Simulation summary

PtSb3Sr in Fmm2 by MACE-MPA-0 (machine-learned potential) => atomic volume 27.8 Å³/atom
BiInIr(110) in F-43m, t_film = 9.1 Å by PET-OMAD-S (machine-learned potential) => surface formation energy 0.83 J/m^2
TiRuGe in P4/nmm by GGA-PBE => average DOS within approximately ±0.2 eV of the Fermi level 0.446 states/eV per atom
BaCaHf2O6 in I-42m by GGA-PBE => calculated VBM–CBM gap 4.12 eV